Calculated properties

Within HSE06+D3(BJ), an O vacancy near the a-HfO2/monolayer-WSe2 interface (at a depth of 2.0 Å in amorphous HfO2 from interface 2, 3-fold coordinated by Hf) (remark: one site in one model; shallow levels aren't counted; the defect moves or rebonds away from this site; a lower structure may be missing) is found to have a stable charge with the Fermi level at the VBM of monolayer WSe2 of 2 e and a stable charge with the Fermi level at the CBM of monolayer WSe2 of 0.00 e.